Simulation summary

| Crystal | Space group | System | Functional | Result |
|---|---|---|---|---|
| HfTa2Nb3N6 | Pm | neutral C interstitial, 24-atom cell, from the pure elements | SevenNet-0 (machine-learned potential) | ΔEf 2.3 eV |
| rock-salt CsBr | Fm-3m | (001) surface, 14.4 Å film | LDA | conduction band minimum below the vacuum level 1.2 eV |